First-principles data

compound  space group  case  method  remark  result
orthorhombic Ag2O3 (silver(III) oxide)  #43  -3% biaxial strain in the (100) plane  hybrid DFT (HSE06)  -  minimum optical phonon frequency ω_min at the Γ point (imaginary modes negative) 117.0 cm⁻¹
tetragonal ordered YZrGe0.5Si0.5  #99  -  PET-OMat-S (machine-learned potential)  -  arithmetic mean of the Voigt and Reuss shear moduli 36.92 GPa; modulus of elasticity (Hill average) 95.53 GPa; elastic tensor component C11 103.0 GPa; elastic tensor component C12 66.17 GPa; elastic tensor component C13 56.08 GPa; elastic tensor component C33 135.0 GPa
monoclinic Rb2Li2ThO4  #12  +1.5% biaxial strain in the (010) plane  DFT (r2SCAN)  -  longest O–neighbour distance in the first coordination sphere 2.322 angstrom; strain component in the direction normal to (010) -0.412 %
LiGaS2  I-42d  on the lattice of LiInS2  DFT (r2SCAN)  -  mean nearest-neighbour (NN) spacing 2.403 angstrom; avg. NN distance at the Ga site (4 neighbors) 2.344 angstrom
YZr2Rh3  P4/mmm  -  PET-OMAD-S (machine-learned potential)  -  incompressibility 135 GPa
triclinic CoSnCl5F  #1  -  DFT (PBEsol)  -  average bond length from Cl to its 2 closest atoms 2.418 angstrom
hexagonal YGe2  #191  on the lattice of YSi2  DFT (r2SCAN)  without LO-TO splitting  top zone-centre optical mode 293 cm⁻¹
MgCaO2  R-3m  -2.4% biaxial strain in the (0001) plane, other dimensions held  hybrid DFT (HSE06)  -  computed bandgap 6.04 eV
tetragonal Ge3Si2C  #119  -  PET-MAD-S 1.6 (machine-learned potential)  -  arithmetic mean of the Voigt and Reuss shear moduli 61.42 GPa; modulus of elasticity (Hill average) 153.0 GPa; elastic tensor component C11 182.3 GPa; elastic tensor component C12 42.91 GPa; elastic tensor component C13 69.67 GPa; elastic tensor component C33 172.9 GPa
hexagonal ordered KAgSe0.5Te0.5  #187  -  N12  -  arithmetic mean of the Voigt and Reuss shear moduli 14.30 GPa; modulus of elasticity (Hill average) 36.22 GPa; elastic tensor component C11 71.65 GPa; elastic tensor component C12 36.31 GPa; elastic tensor component C13 9.79 GPa; elastic tensor component C33 24.32 GPa
CuAu-ordered GaAlAs2  P-4m2  -  GFN1-xTB (tight binding)  -  relative energy vs. the R3m polymorph -4.32 meV per atom
Sn2O3  P21/c  -2.25% biaxial strain in the (001) plane, other dimensions held  DFT (r2SCAN)  -  minimum optical phonon frequency ω_min at the Γ point (imaginary modes negative) 68.95 cm⁻¹; average ε_∞ 5.882; directionally averaged long-wavelength refractive index 2.425